compound; space group; case; functional; remark; result
monoclinic Ge₂SiC₃(010) surface; Cm, No. 8; 6.4 Å slab; SCAN; -; ionization potential (IP) 4.88 eV
orthorhombic PbMgS₂(010) surface; Pmmn, No. 59; 17.1 Å slab; r²SCAN; -; "average nearest-neighbor distance 2.616 angstrom; vertical distance between the film's topmost and bottommost nuclei 14.55 angstrom; minimum atomic pair distance r_min 2.572 angstrom"
tetragonal Zr₅HfN₈; I4̄, No. 82; -; PET-OMat-S (machine-learned potential); -; formation energy from the elements -1.48 eV atom⁻¹
hexagonal MoSSe; P6₃mc, No. 186; isolated sheet, number of layers: 1; PBE+D3(BJ); doubtful; conduction band minimum below the vacuum level 4.30 eV
tetragonal PdPtSi; I4̄m2, No. 119; nickel at the platinum position, +3% (001) epitaxial strain, dopant fraction 1/8; GGA-PBEsol; -; substitution energy E_sub 0.88 eV
monoclinic ZrLi₂O₃(010) surface; -; 9.1 Å slab; rigid-ion Morse (force field); -; surface energy per unit area 3.01 J/m2
monoclinic Al₂GaIn₂Sb₅; Cm, No. 8; neutral indium-on-antimony antisite (next to 3 Al and 1 In), supercell of 30 atoms; GGA-PBE; -; "average outward breathing displacement of the defect's nearest neighbours -0.039 angstrom; maximum host-atom displacement 0.115 angstrom"
MoRe; R-3m; -; LDA; -; "mean density of states in a window of roughly ±0.2 eV centred on E_F 0.929 states/eV per atom; Fermi-surface average of v_F 6.301 10⁵ m/s"
monoclinic NbInP₂Br₂; Pm, No. 6; -; PBE+D3(BJ); -; frequency of the lowest Γ-point optical mode (negative values denote imaginary frequencies) 55.70 cm⁻¹
monoclinic AlInO₃; Cm, No. 8; -; SevenNet-l3i5 (machine-learned potential); -; formation energy from the elements -2.13 eV atom⁻¹
PdNi2; Immm; (010) surface, 5.3 Å film; GGA-PBEsol; -; magnetic moment per atom 0.61 Bohr magnetons per atom
InSbSeTe2; R3m; sheet, 3 layers; r2SCAN+D3(BJ); -; "average nearest-neighbor distance 2.922 angstrom; out-of-plane distance between the outermost atoms 26.77 angstrom; mean layer spacing 9.997 angstrom"
monoclinic GaAlIn₂As₃Sb; Pm, No. 6; neutral arsenic-on-indium antisite (next to 2 As and 2 Sb), 32-atom supercell, referenced to the pure elements; r²SCAN; doubtful: it includes the strain energy of another functional's geometry; ΔE_f 1.51 eV
In₂SeS; -; isolated sheet; GGA-PBEsol; doubtful; ionization potential (IP) 6.00 eV
orthorhombic SnSiO₄; Cmmm, No. 65; neutral silicon vacancy defect, +0.8% biaxial strain in the (001) plane ({001} in the parent tetragonal cell), 24-atom supercell; GGA-PBEsol; -; "calculated max. energy gap near E_F 2.108 eV; calculated energy of the lowest unoccupied state relative to the highest occupied state 0.000 eV"
orthorhombic NbTa₂Ge₄Si₂(001) surface; C222, No. 21; 20.0 Å slab; GGA-PBE; -; E_vac − E_F 4.36 eV
hexagonal IrRu(112̄0) surface; P6̄m2, No. 187; 6.8 Å slab; GGA-PBEsol; doubtful: it includes the strain energy of another functional's geometry; surface energy per unit area 3.75 J/m2
TiZr₃Te₄P₂; -; isolated sheet; GGA-PBE; -; mean density of states in a window of roughly ±0.4 eV centred on E_F 0.410 states/eV per atom
tetragonal Au₂Mn(001) surface; I4/mmm, No. 139; 12.9 Å slab; GGA-PBE; -; "mean density of states in a window of roughly ±0.2 eV centred on E_F 0.499 states/eV per atom; spin polarization P close to the Fermi level -44.39 %; maximum site-projected spin moment 3.872 μ_B"
monoclinic BiSbSe₃; C2/m, No. 12; -; PBE+D3(BJ); -; "lattice parameter a 14.57 angstrom; lattice constant b 3.993 angstrom; unit cell dimension c 9.167 angstrom; calculated density 7.082 g/cm³; average nearest-neighbor distance 2.710 angstrom; conventional unit cell angle β 93.74 degrees"
monoclinic Sc₄YN₅; C2/m, No. 12; -; GGA-PBE; -; "lattice parameter a 10.78 angstrom; lattice constant b 3.249 angstrom; unit cell dimension c 7.973 angstrom; calculated density 4.629 g/cm³; average nearest-neighbor distance 2.236 angstrom; conventional unit cell angle β 119.5 degrees"
tetragonal Hg₂TeSe; P4̄m2, No. 115; -; GGA-PBE; -; "calculated density 7.491 g/cm³; average nearest-neighbor distance 2.770 angstrom; avg. distance from Te to its 4 NNs 2.853 angstrom; avg. distance from Se to its 4 NNs 2.742 angstrom"
rhombohedral Ge₃Si₃N₈; R3, No. 146; oxygen at the nitrogen position (next to 2 Ge and 1 Si), 1/16 substitution; GGA-PBEsol; -; "lattice parameter a 9.478 angstrom; unit cell dimension c 5.756 angstrom; avg. dopant–NN distance (3 neighbors) 1.914 angstrom; per-atom volume change ΔV/V_0 1.529 %"
rhombohedral TlLuPI; R3m, No. 160; isolated sheet, 3 layers thick; GGA-PBEsol; doubtful; conduction band minimum below the vacuum level 4.82 eV